{"formula": "alpha-alumina", "sg": "R-3c", "case": "H_{i}–Zn_{Al} center, charge +1, spin 1/2, about C1 symmetry, nucleus: H with 1 O at 0.99 Å, part of the defect, 2.52 Å from the atom with the most spin", "xc": "r²SCAN on HSE06 geometries", "¹H Fermi contact coupling [MHz]": 0.41, "T(¹H) (A∥ = A_iso + 2T) [MHz]": 2.75, "site spin magnetisation (Voronoi-cell integration) [electrons]": -0.001}
{"formula": "cubic gallium arsenide", "case": "H_{i}–Sn_{Ga} center, charge +1, spin 1/2, about C3v symmetry, nucleus: H with 1 As at 1.56 Å, part of the defect, 4.51 Å from the atom with the most spin", "xc": "DD-PBE0 on HSE06 geometries", "remark": "this charge is never the stable one", "¹H Fermi contact coupling [MHz]": 252, "T(¹H) (A∥ = A_iso + 2T) [MHz]": -0.29, "site spin magnetisation (Voronoi-cell integration) [electrons]": 0.122}
{"formula": "monoclinic HfO2", "sg": "P21/c", "case": "Zr on Hf's site next to interstitial H, charge 0, spin 1/2, about C1 symmetry, nucleus: H with 1 O at 0.98 Å and 1 Zr at 2.34 Å, part of the defect, 2.34 Å from the atom with the most spin", "xc": "r²SCAN on HSE06 geometries", "remark": "this charge is never the stable one", "¹H Fermi contact coupling [MHz]": 8.45, "T(¹H) (A∥ = A_iso + 2T) [MHz]": 3.01, "site spin magnetisation (Voronoi-cell integration) [electrons]": 0.014}
{"formula": "cubic gallium phosphide", "case": "H_{i}–N_{P} center, charge 0, spin 1/2, about C3v symmetry, nucleus: H with 1 N at 1.04 Å, part of the defect, 2.12 Å from the atom with the most spin", "xc": "DFT-HSE06", "¹H Fermi contact coupling [MHz]": -32.4, "T(¹H) (A∥ = A_iso + 2T) [MHz]": 24.7, "site spin magnetisation (Voronoi-cell integration) [electrons]": 0.210, "s-orbital spin population in the atom's PAW sphere [electrons]": -0.007, "p-projected spin magnetization within the atom's PAW sphere [electrons]": 0.016}
{"formula": "HfZrO4", "sg": "Pc", "case": "Ga on Hf's site next to interstitial H, polar orthorhombic phase, Hf and Zr in alternate (001) planes, charge +1, spin 1/2, about C1 symmetry, nucleus: H with 1 O at 0.98 Å and 1 Zr at 2.42 Å, part of the defect, 3.43 Å from the atom with the most spin", "xc": "DD-PBE0 on HSE06 geometries", "remark": "a lower, rearranged state exists", "¹H Fermi contact coupling [MHz]": 0.09, "T(¹H) (A∥ = A_iso + 2T) [MHz]": 1.59, "site spin magnetisation (Voronoi-cell integration) [electrons]": 0.001}
{"formula": "MgO (magnesium oxide)", "sg": "Fm-3m", "case": "H_{i}–Sc_{Mg} center, charge +1, spin 1/2, about C3v symmetry, nucleus: H with 4 O at 1.74 to 1.98 Å, 3 Mg at 1.88 Å and 1 Sc at 1.93 Å, part of the defect and with the most spin", "xc": "r²SCAN on HSE06 geometries", "remark": "this charge is never the stable one", "¹H Fermi contact coupling [MHz]": 1063, "T(¹H) (A∥ = A_iso + 2T) [MHz]": 2.60, "site spin magnetisation (Voronoi-cell integration) [electrons]": 0.441}
{"formula": "wurtzite AlN", "sg": "P63mc", "case": "Ca on Al's site next to interstitial H, charge +1, spin 1/2, about C1 symmetry, nucleus: H with 1 N at 1.03 Å, part of the defect, 4.69 Å from the atom with the most spin", "xc": "PBEsol on HSE06 geometries", "¹H Fermi contact coupling [MHz]": 0.43, "T(¹H) (A∥ = A_iso + 2T) [MHz]": 0.79, "site spin magnetisation (Voronoi-cell integration) [electrons]": 0.001}
{"formula": "bixbyite yttrium oxide", "case": "H_{i}–H_{i} center, charge +1, spin 1/2, about C1 symmetry, nucleus: H with 1 O at 0.99 Å and 3 Y at 2.33 to 2.68 Å, part of the defect, 4.67 Å from the atom with the most spin", "xc": "r²SCAN on HSE06 geometries", "remark": "this charge is never the stable one", "¹H Fermi contact coupling [MHz]": -0.08, "T(¹H) (A∥ = A_iso + 2T) [MHz]": 0.70, "site spin magnetisation (Voronoi-cell integration) [electrons]": 0.000}
{"formula": "zircon-type ZrSiO4", "case": "H_{i}–V_{O} center, charge -2, spin 1/2, about C1 symmetry, nucleus: H with 2 Zr at 1.87 to 2.02 Å, 1 Si at 2.01 Å and 1 O at 2.12 Å, part of the defect, 1.87 Å from the atom with the most spin", "xc": "DFT-HSE06", "¹H Fermi contact coupling [MHz]": -12.9, "T(¹H) (A∥ = A_iso + 2T) [MHz]": -6.08, "site spin magnetisation (Voronoi-cell integration) [electrons]": 0.113, "s-orbital spin population in the atom's PAW sphere [electrons]": -0.003, "p-projected spin magnetization within the atom's PAW sphere [electrons]": 0.002}